When the HfVSi<sub>4</sub> (010) surface (space group Amm2, orthorhombic) (8.9 Å thick film) is calculated with DFT (PBE), the density of states within about 0.2 eV of the Fermi level is 0.506 states/eV per atom.
When the FeCoB<sub>2</sub> (100) surface (space group Pmn2<sub>1</sub>, orthorhombic) (4.5 Å thick film) is calculated with WC, the density of states within about 0.2 eV of the Fermi level is 0.652 states/eV per atom, the spin polarisation near the Fermi level is -30.80 % and the largest spin moment on one atom is 2.070 μB.
When eta-AuSn4 (space group Ccce) is calculated with DFT (PBEsol), the density of states within about 0.2 eV of the Fermi level is 0.440 states/eV per atom.
We ran DFT (PBEsol) on the RuAl<sub>2</sub>N<sub>3</sub> (010) surface (space group Pmmn, orthorhombic) (8.3 Å thick film) and found that its density of states within about 0.2 eV of the Fermi level is 0.504 states/eV per atom.